Calculated properties

formula & space group & system & method & remark & result \\
\hline
wurtzite ZnO & P63mc & Ag on Zn's site next to Al on Zn's site, charge +1, C1 symmetry, local vibrational mode: the 6th highest of 8, in a phonon gap & r2SCAN & its lab check passed, but had no case like this & harmonic vibrational frequency 316 1/cm \\
Ti diffusion along the (10-12)[1-210] symmetric tilt grain boundary in hcp Ru & - & - & PBEsol & the same calculation in r2SCAN missed its lab check; may depend on the cell's width & energy barrier for Ti interstitial or interstitialcy migration along [10-1-1] 1.43 eV \\
hydroxylated monoclinic HfO2(-111) with terminal and bridging OH densities of 2.3 and 2.3 nm⁻² respectively & - & band of the C-F stretch of CF bonded to C and two F (one mode per cell) at the reacting site after the step OH* + CF3COOH → O2CCF3* + H2O, 1.3 nm² per periodic cell & rev-vdW-DF2 & such values missed their lab check in r2SCAN+rVV10; the product may have lower forms & harmonic frequency 1150 1/cm \\
amorphous In-Ga-Zn-O (In:Ga:Zn = 1:1:2) & - & Zn atom (bonded to 4 O; 3.80 Å from the defect) at an O vacancy holding one H (charge -1; as H on metal; the missing O was bonded to 2 Ga and 1 Zn; nearest metals Ga at 1.5 Å, Ga at 1.7 Å, Zn at 2.1 Å, Zn at 3.2 Å and Zn at 3.4 Å) & r2SCAN & such values missed their lab check; a learned potential made the glass; metals trap two of the electrons, and in HSE06 such forms are almost never as stable as charge +1 & zinc-67 quadrupolar coupling C_Q -36.3 MHz; EFG asymmetry parameter η 0.68 \\
Ge(111), with one H on each top Ge atom & - & etch step (*Ge)SiH2(OH) + HCl(g) → *GeH + SiH2Cl(OH)(g) (HCl breaking the last Si-Ge back bond), 1.25 nm² cell & r²SCAN+rVV10 & - & change in the slab's outward dipole per simulation cell on going from the unreacted surface to the saddle point -0.20 e Å; Hirshfeld charge of the reacting Ge in the TS 0.06 e; Hirshfeld charge of the reacting Si in the TS 0.35 e; Hirshfeld charge of the reacting Cl in the TS -0.22 e; Hirshfeld charge of the reacting H in the TS -0.03 e; change in outward dipole moment per cell after the reaction step and removal of any gaseous product, relative to the surface before the step 0.11 e Å \\
SiH3 adsorbed on Si-terminated NbSi2(10-12) precovered with 7.8 CH3O per nm² & - & 1.53 nm² cell & rev-vdW-DF2 & the surface itself rearranges; the layer rearranges into a higher form than its reference, and a lower one may exist & shortest Si–Nb bond length between adsorbate and surface 2.60 angstrom; d_min(Si_ads-Si_surf) 2.65 angstrom; shortest H–Nb bond length between adsorbate and surface 1.90 angstrom; longest Si–H bond in the adsorbed species 1.68 angstrom \\
solid La(C11H21Si2)3 (C11H21Si2 has SMILES C[Si](C)(C)c1cc[c-]([Si](C)(C)C)c1) & - & molecular crystal, space group P21/c, Z = 4 in the primitive cell, hypothetical structure based on the Y analogue & r²SCAN+rVV10//rev-vdW-DF2 & the same calculation in rev-vdW-DF2 missed its lab check on differences between like compounds & static sublimation energy without vibrational contributions 173.8 kJ mol⁻¹; ΔH_subl at 298 K (est., static energy less 2RT) 168.9 kJ mol⁻¹ \\
vacant In site near the interface of Al2O3 with In-terminated InP(001) & - & d = 0.2 Å from interface 1 on the InP side, upper InP (001) face with cation termination contacting Al2O3, 3×O + 2×P coordination & HSE06 & one site in one model; a charge may be bound only by the small cell & net spin moment of the cell at charge -2 1 Bohr magnetons; R_min(O-O) across the vacancy (charge -2) 2.90 angstrom; Hirshfeld spin on the main spin-bearing atom, P, q = -2 0.34 Bohr magnetons \\
Si0.5Ge0.5(100)-(2×1) surface, each dimer atom capped by one Cl & - & etch step (*Ge)2(*GeCl)SiCl + Cl(g) → (*Ge)2SiCl2 + *GeCl• (Cl• breaking the Si-Ge dimer bond, from the Si side), Si site with initial d(Si–Cl) = 2.04 Å and d(Si–Ge) = 2.38, 2.39, 2.46 Å, 1.22 nm² supercell & HSE06-D3(BJ)//r²SCAN+rVV10 with a ωB97M-V cluster correction & r2SCAN+rVV10 missed its lab check on barriers; its electronic state is in doubt; one random arrangement of the alloy; semilocal DFT tends to lower or remove radicals' barriers & backward reaction barrier 0.62 eV \\
a-Ga-Zn-O (cation ratio Ga:Zn = 1:1) & - & O atom (bonded to 3 Zn; 3.20 Å from the defect) at an O vacancy holding one H (charge +1; as H on metal; the missing O was bonded to 1 Ga and 2 Zn; nearest metals Ga at 1.7 Å, Zn at 2.0 Å, Zn at 2.2 Å, Zn at 2.9 Å and Zn at 3.8 Å) & LAK on r²SCAN geometries & such values missed their lab check; a learned potential made the glass & nuclear quadrupole coupling constant C_Q of ¹⁷O 4.91 MHz \\
a-In-Ga-O (cation ratio In:Ga = 2:1) & - & O atom (bonded to 3 In and 1 Ga; 2.66 Å from the defect) at interstitial H (charge -1; as H on metal; nearest metals Ga at 1.6 Å, In at 2.5 Å, In at 2.8 Å, In at 3.0 Å and Ga at 3.2 Å) & r2SCAN & such values missed their lab check; a learned potential made the glass; usually not the lowest form at this charge & nuclear quadrupole coupling constant C_Q of ¹⁷O 2.07 MHz; EFG asymmetry parameter η 0.40 \\
the gas-phase dissociative electron attachment e⁻ + AsCl2(OtBu) → AsCl2 + OtBu⁻ & - & - & CCSD(T)//ωB97X-D3(BJ) & not checked against measurements & thermodynamic threshold energy at 0 K 1.36 eV \\
4H-silicon carbide & - & vanadium at the Si position neighboring Si on the C site, 4H, q = -1, point group C3v & HSE06 at r²SCAN's lattice & - & ⟨d(Si–Si)⟩ over 3 Si neighbors of the defect Si 2.174 angstrom \\
intermediate in the aqueous oxidation of the Ge-Ge bond of Ge(OGeH3)2(GeH3)-GeH3 (a cluster model of germanium under its native oxide) by H2O2 & - & 3 further explicit waters, etchant at 1 mol/L, multistep oxidation; at this point: adduct & ωB97M-V/SMD//B3LYP-D4 & - & Wiberg bond index of the Ge–Ge bond to the leaving group 0.91; intrinsic atomic orbital partial charge on the central germanium atom 0.89 e; IAO charge on the leaving Ge 0.24 e \\
gas-phase dissociative ionization e⁻ + NbCl4(NHtBu) → NbCl4 + NHtBu⁺ (rearranged) + 2 e⁻ & - & - & r²SCAN-D4//ωB97X-D3(BJ) & not checked against measurements & thermodynamic threshold energy at 0 K 7.68 eV \\
silicon & Fd-3m & Cu interstitial at the vacancy-type Frank partial, Burgers vector 1/3⟨111⟩, line along ⟨110⟩, fault plane (111), core structure: 5/7 ring, with every atom fourfold, one defect per 15.4 Å of line & HSE06 on r²SCAN geometries & not checked against measurements & most stable charge state at the dislocation core with the Fermi level at mid-gap 1 e; ground-state charge of the defect in bulk material away from the dislocation, E_F at the middle of the band gap 1 e; ε(+1/0) − E_VBM,bulk at the core 0.64 eV; ε(0/-1) − E_VBM,bulk at the core 0.84 eV; bulk defect level (+1/0) above E_v 1.05 eV \\
(101) surface of α-cristobalite SiO2 with a single-silanol density of 4.9 nm⁻² & - & O atom (in a molecule with no bond to the surface; bonded to B and C; accepting an H bond from O; one of 3 alike) of intact adsorbed B(OEt)3, θ = 0.61 nm⁻² & HSE06 ΔSCF on r²SCAN+rVV10 geometries & not checked against measurements & core-level O 1s binding-energy shift (relative to O bonded to B and C in gaseous B(OEt)3) 0.87 eV \\
reaction Ru(chd)(CO)3* → Ru(cyclo[CH2CHCHCHCHCH])(CO)3* + H* on Al/Ru-terminated RuAl(110) & - & chd: 1,3-cyclohexadiene & harmonic transition-state theory on r²SCAN+rVV10//rev-vdW-DF2 & the same calculation in rev-vdW-DF2 missed its lab check on barriers; the barrier may be far too high, as the path may not begin at the reactant's lowest pose; the slab's lower magnetic state isn't used & log10 k_f(200 °C) in s⁻¹ -4.5; log10 k_f(300 °C) in s⁻¹ -1.1; log10 k_f(400 °C) in s⁻¹ 1.3; log10 of the reactive sticking probability at 300 °C 0.0 \\
surface reaction NH3(ads) → NH2(ads) + H(ads) on Cp-covered Rh(211) (1.7 Cp nm⁻²) & - & slab cell with a surface area of 1.78 nm² & harmonic transition-state theory on RPBE//rev-vdW-DF2 & the search may have missed a lower arrangement of the layer & log10 k_f(200 °C) in s⁻¹ 4.0; log10 k_f(300 °C) in s⁻¹ 5.4; log10 k_f(400 °C) in s⁻¹ 6.4; log10 of the reverse reaction rate per site in s⁻¹ at unit coverages and 300 °C 1.7 \\
amorphous In-Ga-Zn oxide (In:Ga:Zn = 4:1:1) & - & O atom (bonded to 3 In and 1 Ga; 3.97 Å from the defect) at an O vacancy (charge +2; the missing O was bonded to 4 In; nearest metals In at 2.0 Å, In at 2.3 Å, In at 2.5 Å, In at 2.6 Å and In at 3.1 Å) & r2SCAN & such values missed their lab check; a learned potential made the glass; includes a lasting rearrangement of the glass & nuclear quadrupole coupling constant C_Q of ¹⁷O 3.99 MHz; EFG asymmetry parameter η 0.41 \\
C replacing O near the interface of an amorphous Al2O3 layer on amorphous In3GaZn2O8 & - & 0.3 Å into the a-Al2O3 from interface 1 & TASK & one site in one model; one charge is only metastable; includes a wider rearrangement of the stack; the same calculation in HSE06 missed its lab check & (+4/+3) charge transition level above the a-In3GaZn2O8 VBM 3.33 eV; (+2/+1) charge transition level above the a-In3GaZn2O8 VBM 2.92 eV \\
amorphous In-Ga oxide (In:Ga = 3:1) & - & O atom (bonded to 3 In and 1 Ga; 2.98 Å from the defect) at an O vacancy (charge 0; the missing O was bonded to 2 In and 2 Ga; nearest metals Ga at 1.5 Å, Ga at 1.7 Å, In at 2.5 Å, In at 2.7 Å and In at 3.6 Å) & LAK on r²SCAN geometries & such values missed their lab check; a learned potential made the glass & nuclear quadrupole coupling constant C_Q of ¹⁷O 1.86 MHz \\
regular As-As bond with 2 added F atoms near the Al2O3/As-terminated GaAs(001) interface & - & 1.0 Å deep in GaAs, interface 1, top As-terminated GaAs(001)/Al2O3 interface & HSE06 & one site in one model; the passivant doesn't stay bonded at the defect; the defect moves or rebonds away from this site; not checked against measurements & passivation reaction energy relative to F2 molecules, with the Fermi level at GaAs midgap (negative if exothermic) -9.36 eV; passivation reaction energy (negative if exothermic) from 2 HF, releasing H2 (Fermi level at mid-gap of GaAs) -3.55 eV \\
CH2C* → CHC* + H* on the Al-terminated D0₂₃ ZrAl3(110) surface & - & - & optB88-vdW//rev-vdW-DF2 & not checked against measurements & reaction energy at infinite separation of the adsorbed species 0.56 eV \\